Simulation summary

monoclinic BaSr₄N₂S₂ [#12] by AM05 => calculated band gap 0.89 eV
rhombohedral ZnSiAs₂ [#160], at 4.5 GPa by HSE06 => lowest optical phonon at the zone centre (negative if imaginary) 60.21 cm⁻¹
Cd2Zn3S5 [I-4m2] by PBEsol (remark: without LO-TO splitting) => highest zone-center phonon 319 cm⁻¹
monoclinic Ti₂VCN₂ [#8] by LDA => density of states within about 0.2 eV of the Fermi level 0.804 states/eV per atom, largest spin moment on one atom 0.000 μB
Zr3IrGa5 [P-62m] by MS-PBEl => formation energy -0.74 eV per atom
In2Sb2SeSTe4 [Cm] by PET-MAD-S 1.6+D3(BJ) (machine-learned potential) => shear modulus (Hill average) 15.12 GPa, Young's modulus (Hill average) 38.57 GPa, highest zone-centre vibration of the computed cell 215.7 cm⁻¹, energy of mixing from InSbSeTe2 and InSbSTe2 in the C2/m structure 3.014 meV/atom, Poisson's ratio (Hill average) 0.276
rhombohedral Ir₄P₄Te₃S [#146] by HISS => volume 17.4 Å³ per atom
trigonal Al₃PAs₂ [#156], +0.8% (0001) biaxial strain by GFN1-xTB (tight binding) => energy relative to the unstrained cell 1.188 meV/atom, mean in-plane stress, positive in tension 1.086 GPa
trigonal HfZrSe₂Te₂ [#164], +0.5% (0001) biaxial strain by rVV10 (remark: without LO-TO splitting) => highest zone-center phonon 214 cm⁻¹
AlB2-type TaB₂, -3% axial strain in the [11-20] direction by r2SCAN => density of states within about 0.2 eV of the Fermi level 0.330 states/eV per atom, mean Fermi velocity 8.955 10⁵ m/s, energy relative to the unstrained cell 15.27 meV/atom, uniaxial stress, positive in tension -18.09 GPa
tetragonal Hf₃Pd [#123] by HSE06 => bulk modulus 122 GPa
monoclinic Cu₂B₂S₃Se [#5] by PBEsol => bulk modulus 121 GPa
In2Ga2N3Sb [Pm] by PET-OMat-S (machine-learned potential) => bulk modulus 89 GPa
pyrite PtN₂ by MACE-MPA-0 (machine-learned potential) => formation energy 0.39 eV per atom
orthorhombic Ca₂ZrO₄ [#55] by rigid-ion Morse (force field) => bulk modulus 134 GPa
tetragonal La₂Pd₂PSbO₂ [#99], keeping the La₂Pd₂PAsO₂ lattice by HSE06 => density of states within about 0.2 eV of the Fermi level 0.302 states/eV per atom
AlInGaBSbAs3 [Pm] by HSE06 => calculated band gap 0.81 eV
Al2AsSb [Pmn21] by PET-OMAD-S (machine-learned potential) => shear modulus (Hill average) 30.45 GPa, Young's modulus (Hill average) 77.72 GPa, Poisson's ratio (Hill average) 0.276, Vickers hardness (empirical estimate) 4.597 GPa, longitudinal speed of sound in a polycrystal 4.944 km/s, transverse speed of sound in a polycrystal 2.748 km/s
cubic Ca₃PBr₃ [#221] by WC => calculated band gap 1.58 eV
hexagonal Sr₂NiCuAs₂ [#187] by HSE06 (remark: without LO-TO splitting) => highest zone-center phonon 223 cm⁻¹
KNaLiVS4 [I-4] by SevenNet-l3i5 (machine-learned potential) (remark: without LO-TO splitting) => highest zone-center phonon 469 cm⁻¹
tetragonal NaFeI₄ [#82] by HSE06 => largest spin moment on one atom 3.947 μB
monoclinic CsAgH₄N₂ [#6] by HSE06 => calculated band gap 2.39 eV
tetragonal NaInCl₄ [#82] by r2SCAN (remark: without LO-TO splitting) => highest zone-center phonon 322 cm⁻¹
monoclinic Mg₂ZrO₄ [#12] by optPBE-vdW => volume 13.2 Å³ per atom
tetragonal Na₂AlGaS₄ [#82] by r2SCAN (remark: without LO-TO splitting) => highest zone-center phonon 451 cm⁻¹
monoclinic Ba₂BiNbO₆ [#12], -0.8% axial strain in the [001] direction by r2SCAN => longest distance from Ba to its first shell of neighbours 2.816 Å, mean transverse strain 0.288 %
L21 Co₂FeAl, -1% (001) biaxial strain by PBEsol => magnetic moment 1.23 μB per atom; vs observed: unstrained Co2FeAl (Heusler, Fm-3m): saturation moment per atom 1.3 μB
orthorhombic NbAgCo₂Ni₂ [#44] by MACE-MPA-0 (machine-learned potential) => volume 12.9 Å³ per atom
cubic MnAl [#221] by HSE06 => density of states within about 0.2 eV of the Fermi level 0.315 states/eV per atom, spin polarisation near the Fermi level -56.25 %, largest spin moment on one atom 3.909 μB; vs observed: MnAl (τ, P4/mmm): ordered moment 1.94 μB (for Mn)
orthorhombic Ba₄SSe₃ [#65], +2.4% (100) biaxial strain by PET-OMAD-S+D3(BJ) (machine-learned potential) => volume 34.1 Å³ per atom
monoclinic Cu₂CdSnSTe₃ [#8] by PBEsol => lowest optical phonon at the zone centre (negative if imaginary) 44.76 cm⁻¹